hexagonal TaWSe4 [P-6m2, no. 187], uniaxially strained by -2% along [11-20] | LDA | density of states within about 0.2 eV of the Fermi level 0.441 states/eV per atom
rhombohedral YSc3InN5 [R3m, no. 160], strained +2.25% in shear between [1-100] and [0001] | PBEsol | mean distance to the nearest neighbour 2.250 Å | shortest distance from In to its first shell of neighbours 2.261 Å | longest distance from In to its first shell of neighbours 2.355 Å
hexagonal TaN [P63/mmc, no. 194], -1.5% (11-20) biaxial strain | r2SCAN | computed band gap 0.0 eV; vs experiment: unstrained TaN (ε, hexagonal B35): band gap = 0 eV (a metal, no gap)
rhombohedral AlBN2 [R3m, no. 160] | MACE-MPA-0 (machine-learned potential) | volume 8 Å³ per atom